Task: estimate the LDA result for tetragonal copper cadmium lead oxide Cu2CdPbO4 (P4mm).
Answer: DOS within ~0.2 eV of EF 0.288 states/eV per atom

Task: estimate the PBE+D3(BJ) result for orthorhombic tin zinc oxide Sn3ZnO4 (Fmm2) (remark: doubtful).
Answer: directional harmonic mean hole mass ⟨1/mh*⟩⁻¹ 1.211 m₀

Task: estimate the MACE-MPA-0 (machine-learned potential) result for tetragonal aluminum orthotantalate (I41/amd).
Answer: elastic stiffness c44 40.90 GPa, Hill-averaged Poisson ratio 0.363, longitudinal sound velocity vl (polycrystalline) 6.943 km/s, vt (polycrystal) 3.216 km/s and Debye characteristic temperature from elastic data 485.5 K

Task: estimate the PET-OMat-S+D3(BJ) (machine-learned potential) result for rutile titanium(IV) oxide.
Answer: energy relative to the P42/nmc phase -91.38 meV/atom

Task: estimate the GGA-PBEsol result for PbSiGe2 (R3m) (on the lattice of SnSiGe2).
Answer: mean nearest-neighbour distance 2.447 angstrom and average nearest-neighbor distance at the 4-coordinate Pb site 2.623 angstrom

Q: What does GGA-PBEsol give for cubic BST 50/50 (Fm-3m) ((001) biaxial strain, ε = +2.4%)?
A: The ΔE vs. the undeformed cell is 14.79 meV/atom and the average in-plane normal stress (+ tensile, − compressive) is 7.812 GPa.

Task: estimate the PET-MAD-S 1.6 (machine-learned potential) result for orthorhombic intermetallic Ti2Nb3Mo3 (Pmm2).
Answer: cell volume per atom 16.8 Å³/atom

Task: estimate the PET-MAD-S 1.6+D3(BJ) (machine-learned potential) result for tetragonal lutetium scandium indium nitride Lu2ScInN4 (I-4m2).
Answer: heat of formation -1.67 eV/atom

Q: What does GGA-PBE give for cassiterite (tin(IV) oxide) (at 5 GPa) (remark: without LO-TO splitting)?
A: The ω_max(Γ) is 740 1/cm.
Experiment gives SnO2 (rutile, P42/mnm) at ambient pressure a highest zone-centre phonon of 776 cm⁻¹ (single crystal, B2g, Raman).

Q: What does MACE-MPA-0 (machine-learned potential) give for orthorhombic lutetium platinum cobalt carbide Lu2PtCoC2 (Pmmm)?
A: The bulk modulus B is 148 GPa.

Q: What does GGA-PBE give for tetragonal Pt2NCl (P42) ((001) biaxial strain, ε = +1%)?
A: The out-of-plane strain ε⊥ for the (001) orientation is -0.632 %.

Q: What does GGA-PBE give for T2-MgAl2C2?
A: The heat of formation is -0.11 eV/atom.

Task: estimate the HSE06@PBE result for rhombohedral ordered In1.5Al0.5O3 (R3) (-1.6% [0001] uniaxial strain).
Answer: computed band-gap energy 3.14 eV

Q: What does GGA-PBE give for orthorhombic iron(III) titanate (Cmc21) (-3% [100] uniaxial strain)?
A: The distance from titanium to the furthest atom in its first coordination sphere is 2.135 angstrom and the avg. transverse strain εT is 1.366 %.

Task: estimate the GGA-PBE result for orthorhombic intermetallic AuIn (Cmmm) (at 3 GPa).
Answer: distance from gold to the furthest atom in its first coordination sphere 3.024 angstrom and volume strain εV -5.606 %

Task: estimate the r2SCAN+rVV10 result for TiNbO4 (P-4m2).
Answer: DOS within ~0.2 eV of EF 0.595 states/eV per atom, spin polarization P close to the Fermi level 97.93 % and highest spin magnetic moment among all atomic sites 0.526 μB